Q: What does DFT (r2SCAN) give for Mg substituting for Zn in HfPd9Zn2 (space group P4/mmm) (1 in 4)?
A: The lattice parameter a is 3.933 Å, the c-axis length is 11.71 Å, the mean dopant-site bond length (CN = 12) is 2.782 Å and the change in cell volume per atom is 0.712 %.

Task: estimate the vdW-DF-C09 result for substitutional selenium on the sulfur site (Se_S) (site 1 of 3) in a sheet of Nb2FeS6 (1 in 18).
Answer: density of states within about 0.4 eV of the Fermi energy 0.419 states/eV per atom, spin polarization near the Fermi level -57.50 %, total spin magnetic moment of the cell 6.351 Bohr magnetons and maximum local spin moment 2.194 Bohr magnetons